[r2SCAN+rVV10] ZrVCrIn (F-43m): net magnetic moment μ = 0.00 μB per atom
[DFT (r2SCAN)] Li3PtH6 (R-3c): net magnetic moment μ = 0.00 μB per atom
[r2SCAN+rVV10] K4PtSe5 (Pmm2): net magnetic moment μ = 0.00 μB per atom
[DFT-PBE] Mn4B3C (Pm): net magnetic moment μ = 0.92 μB per atom
[DFT (r2SCAN)] Cs4Cu4Se5 (C2/m): net magnetic moment μ = 0.02 μB per atom
[DFT-PBE] TiVSi (P4/nmm): net magnetic moment μ = 0.00 μB per atom
[DFT (r2SCAN)] MoAl (P4/nmm): net magnetic moment μ = 0.00 μB per atom
[DFT (r2SCAN)] V2O5 (C2221): net magnetic moment μ = 0.00 μB per atom
[DFT (r2SCAN)] Ta2O3I4 (I41): net magnetic moment μ = 0.00 μB per atom
[DFT-PBE] CaIrSn3 (P3121): net magnetic moment μ = 0.00 μB per atom
[DFT (r2SCAN)] Rb2Cu3O4 (R-3m) (remark: the magnetic order is undecided): net magnetic moment μ = 0.33 μB per atom
[DFT-PBE] KNa2Cu3As2 (R-3m): net magnetic moment μ = 0.00 μB per atom
[DFT (r2SCAN)] La2PtAs2 (P63/mmc): net magnetic moment μ = 0.00 μB per atom
[r2SCAN+U] Ca3ZnCr8O16 (P-4m2): net magnetic moment μ = 0.00 μB per atom
[hybrid DFT (HSE06)] LuAuO2 (P63/mmc): net magnetic moment μ = 0.00 μB per atom
[DFT-PBE] BaVTe3 (P63/mmc): net magnetic moment μ = 0.24 μB per atom
[r2SCAN+D3] orthorhombic MgC2O4·2H2O: net magnetic moment μ = 0.00 μB per atom
[hybrid DFT (HSE06)] Cs2RbLu3O6 (Cmcm): net magnetic moment μ = 0.00 μB per atom
[PBE0] HeSiO2 (I-42d): net magnetic moment μ = 0.00 μB per atom
[DFT (r2SCAN)] EuRh2H4 (I41/a): net magnetic moment μ = 1.00 μB per atom
[DFT (r2SCAN)] GdRe3B2 (P6/mmm): net magnetic moment μ = 1.14 μB per atom
[r2SCAN+U] CdNiTcO4 (Imma): net magnetic moment μ = 0.14 μB per atom
[DFT-PBE] K3Mo2F9 (R3m): net magnetic moment μ = 0.00 μB per atom
[DFT (r2SCAN)] LiTcIr2 (P-6m2): net magnetic moment μ = 0.00 μB per atom